PBEsol on rescaled r2SCAN geometries gives (110) cleavage of TiO2 [I41/amd, tetragonal] (anatase structure, cut between atomic planes 1.34 Å apart, with Ti and O outermost on both sides) (remark: not checked against measurements; may depend on the slab's thickness; the clean faces are a reconstruction, which may need heat to form) a relaxed work of separation (both faces together, in the 1×1 cell) of 2.22 J/m².
r2SCAN+rVV10 on r2SCAN geometries gives (001) cleavage of Mo2C [Pbcn, orthorhombic] (ζ-Fe2N type, a < c < b, cut through an atomic plane with its atoms shared between the two faces, both faces C-terminated) (remark: not checked against measurements) a relaxed work of separation (both faces together, in the 1×1 cell) of 7.25 J/m².
HSE06 on r2SCAN geometries gives (110) cleavage of BaZrO3 [Pm-3m, cubic] (cubic perovskite, stepped fracture surface, in-plane cell 5.95 Å × 8.41 Å) (remark: not checked against measurements) a relaxed work of separation (both faces together, for the lowest structure found in r2SCAN) of 2.48 J/m².
PBEsol on rescaled r2SCAN geometries predicts that (210) cleavage of ZrC [Fm-3m, cubic] (stepped cleavage surface, 4.71 Å × 10.54 Å surface cell) (remark: not checked against measurements) has a relaxed work of separation (both faces together, for the lowest structure found in r2SCAN) of 5.05 J/m².
RPBE on rescaled r2SCAN geometries gives cleavage on the (0001) plane of IrAl3 [P63/mmc] (Na3As-type structure, cut between atomic planes 1.24 Å apart, with Al outermost on both sides) (remark: not checked against measurements; may depend on the slab's thickness) a relaxed work of separation (both faces together, in the 1×1 cell) of 2.53 J/m².
r2SCAN+rVV10 on r2SCAN geometries predicts that brittle cleavage along a (111) sheet of Pt solutes occupying Ir lattice sites in Ir [Fm-3m, cubic] (Γ_Pt = 3.91 nm⁻² (1 per 4 primitive 2D cells), cell charge q = 0, cleaved between atomic planes spaced by 2.22 Å) (remark: not checked against measurements) has a relaxed work of separation (both faces together) of 5.52 J/m².
r2SCAN+rVV10 on r2SCAN geometries gives (101) cleavage of TiAl3 [I4/mmm, tetragonal] (D0_22 structure, stepped cleavage in a 5.06 × 7.40 Å cell, γ = 73°) (remark: not checked against measurements; r2SCAN probably overstates the clean faces' magnetism) a relaxed work of separation (both faces together, for the lowest structure found in r2SCAN) of 4.11 J/m².
PBEsol on rescaled r2SCAN geometries predicts that cleavage fracture along a (100) sheet of H_i defects in Mo [Im-3m, cubic] (Γ_H = 2.52 nm⁻² (1 per 4 primitive 2D cells), cell charge q = 0, cleaved between atomic planes spaced by 1.58 Å) (remark: not checked against measurements; may be of another magnetic state) has a relaxed work of separation (both faces together) of 6.55 J/m².
r2SCAN+rVV10 on r2SCAN geometries gives (101) cleavage of TiSi [Pnma, orthorhombic] (FeB prototype, lattice setting b < c < a, cleavage between planes spaced 0.38 Å, both surfaces ending in Ti) (remark: not checked against measurements; r2SCAN probably overstates the clean faces' magnetism) a relaxed work of separation (both faces together, in the 1×1 cell) of 5.06 J/m², a rigid work of separation (both faces together, unrelaxed) of 5.64 J/m² and a peak traction (in rigid separation, estimated at r2SCAN's peak opening) of 32.8 GPa.
r2SCAN+rVV10 on r2SCAN geometries gives (10-10) cleavage of Sc [P63/mmc, hexagonal] (fracture between adjacent planes of atoms initially 1.92 Å apart) (remark: not checked against measurements) a relaxed work of separation (both faces together, in the 1×1 cell) of 2.82 J/m², a rigid work of separation (both faces together, unrelaxed) of 2.93 J/m² and a peak traction (in rigid separation, estimated at r2SCAN's peak opening) of 12.6 GPa.
r2SCAN+rVV10 on r2SCAN geometries gives cleavage through a sheet of S on Cu sites in the (111) plane of Cu [Fm-3m] (6.03 S per nm² or 1 per 3 primitive cells of the plane, neutral cell, cut between atomic planes 2.06 Å apart) (remark: not checked against measurements) a relaxed work of separation (both faces together) of 2.16 J/m².
PBEsol on rescaled r2SCAN geometries predicts that (0001) cleavage of HfB2 [P6/mmm, hexagonal] (AlB2 structure, interlayer spacing of 1.74 Å at the cleavage plane before separation, one face B-terminated and the other Hf-terminated) (remark: not checked against measurements; may be of another magnetic state) has a relaxed work of separation (both faces together, in the 1×1 cell) of 8.45 J/m², a rigid work of separation (both faces together, unrelaxed) of 8.63 J/m² and a peak traction (in rigid separation, estimated at r2SCAN's peak opening) of 52.9 GPa.